Computed values

At the ωB97M-V//ωB97X-D3(BJ) level, the gas-phase dissociative electron attachment e⁻ + AuMe3(PMe3) → AuMe2(PMe3)⁻ (as loosely held pieces) + CH3 (remark: not checked against measurements) shows a thermochemical reaction threshold ΔE(0 K) of 0.45 eV.
At the r²SCAN-D4//ωB97X-D3(BJ) level, the gas-phase dissociative ionization e⁻ + Ni(CO)2(SMe2) → Ni(CO)2⁺ + Me2S + 2 e⁻ (remark: not checked against measurements; the double hybrid and the other functionals disagree) shows a thermochemical reaction threshold ΔE(0 K) of 9.67 eV.
At the r²SCAN-D4//ωB97X-D3(BJ) level, dissociative electron capture by SeH to give Se + H⁻ in the gas phase (remark: not checked against measurements) shows a thermochemical reaction threshold ΔE(0 K) of 2.58 eV.
At the PBE0-D3(BJ)//ωB97X-D3(BJ) level, the gas-phase dissociative ionization e⁻ + CrOBr → CrO⁺ + Br + 2 e⁻ (remark: not checked against measurements) shows a thermochemical reaction threshold ΔE(0 K) of 11.88 eV.
At the r²SCAN-D4//ωB97X-D3(BJ) level, the electron-induced ion-pair dissociation of gaseous Ru(CO)4(PF3) into CO⁺ and Ru(CO)3(PF3)⁻ (remark: not checked against measurements) shows a thermochemical reaction threshold ΔE(0 K) of 13.15 eV.
At the B2GP-PLYP-D3(BJ)//ωB97X-D3(BJ) level, the gas-phase dissociative ionization e⁻ + MoCl4(OMe) → MoCl3(OMe) + Cl⁺ + 2 e⁻ (remark: not checked against measurements) shows a thermochemical reaction threshold ΔE(0 K) of 15.42 eV.
At the PBE0-D3(BJ)//ωB97X-D3(BJ) level, the gas-phase dissociative electron attachment e⁻ + SiH2(OH) → SiH2 + OH⁻ (remark: not checked against measurements) shows a thermochemical reaction threshold ΔE(0 K) of 2.74 eV.
According to ωB97M-V//ωB97X-D3(BJ), the gas-phase dissociative electron attachment e⁻ + SiEt3 → SiEt2⁻ + C2H5 (remark: not checked against measurements) has a thermochemical reaction threshold ΔE(0 K) of 1.96 eV.